CrF5KRb (C2/m, no. 12) by PBE+U => volume 16.7 A^3/atom
GaAlO3 (R3m), -0.8% biaxial strain in the (11-20) plane by PBEsol => volume 9.5 A^3/atom